First-principles data

- TlGaO2 in R32, #155: r²SCAN+rVV10 formation energy per atom -1.6 eV/atom
- Rb2Li2Mg3H2F8 in I4/mmm, #139: r²SCAN+rVV10 formation energy per atom -2.9 eV/atom
- Ru2GeTe in Pmc21: r²SCAN+rVV10 formation energy per atom -0.1 eV/atom
- Na5AgAl2F12 in R3, #146: r²SCAN formation energy per atom -3.2 eV/atom
- K4Sn2Sb2BrCl in R3m, #160: HSE06+D3 formation energy per atom -1.1 eV/atom
- InSCl in P3m1, #156: r²SCAN+rVV10 formation energy per atom -1.0 eV/atom
- Li2Ir in P6/mmm: PBEsol formation energy per atom -0.1 eV/atom
- W9C4 in R32: r²SCAN formation energy per atom 0.0 eV/atom
- MoBO4 in I41/amd, #141: r²SCANh formation energy per atom -2.2 eV/atom
- Pt2Au4Al in I4/mmm: r²SCAN formation energy per atom -0.4 eV/atom
- Zr2CN in C2/m: r²SCAN formation energy per atom -1.5 eV/atom
- Rb4Cu2HgO4 in Pbam, #55: r²SCAN+U formation energy per atom -1.1 eV/atom